MACE-MPA-0 (machine-learned potential) gives TaTiRu2 (P4/mmm) ((100)-plane biaxial strain: -1.5%) an atomic volume of 15.0 Å³ per atom.

MACE-MPA-0 (machine-learned potential) gives NbI4 (niobium(IV) iodide) (P4/mcc) (remark: doubtful: it relaxed to a cell whose proportions differ from the given one's by over 8%) an atomic volume of 41.1 Å³ per atom.

MACE-MPA-0 (machine-learned potential) gives Ba2GaTaO6 (P4/mmm) an elastic stiffness coefficient c44 of 94.32 GPa, a Hill-averaged Poisson ratio of 0.247, a longitudinal wave speed c_L in a polycrystal of 5.842 km/s, a transverse sound velocity v_t of the polycrystalline aggregate of 3.384 km/s and an elastic-constant Debye temperature T_D of 465.8 K.

GGA-PBE gives ordered Si0.5Ge0.5 (Imm2) a calculated minimum direct band gap of 1.144 eV.

optB88-vdW predicts that LiMgPt4 (P-6) has a DOS near E_F (about ±0.2 eV) of 0.463 states/eV per atom.

MACE-MPA-0 (machine-learned potential) predicts that ScCu2GaO4 (P-3m1) ((0001)-plane biaxial strain: +3%) has an atomic volume of 13.0 Å³ per atom.

EAM (force field) predicts that Mo3Ag (P2/m) (under uniaxial strain of +3% in the [100] direction) has an atomic volume of 16.5 Å³ per atom.

GGA-PBEsol predicts that TaSiC2 (P63mc) has an atomic volume of 12.2 Å³ per atom.

GW (G0W0@PBE) gives ordered Sn0.5Ge0.5Te (Cm) (remark: doubtful: the step to a band edge, which was taken from another method's bands, may not hold here) a calculated E_g of 0.28 eV.

SevenNet-0 (machine-learned potential) gives ordered Ge0.5Sn0.5O2 (P-6m2) an atomic volume of 25.2 Å³ per atom.

GGA-PBEsol gives Cs2KInI6 (Fm-3m) (-1.2% biaxial strain in the (001) plane) an electron effective mass of 0.31 m₀.

LDA predicts that AlBN2 (P3m1) (remark: doubtful: it includes the strain energy of another functional's geometry) has a formation enthalpy of -0.99 eV atom⁻¹.